1. ordered In₀.₅Ga₀.₅Se (Pmm2), point defect Pb_Ga (site 2 of 2), on 1 of 8 sublattice sites: TM (remark: doubtful) net spin moment of the cell 0.334 μB, largest spin moment on one atom 0.059 μB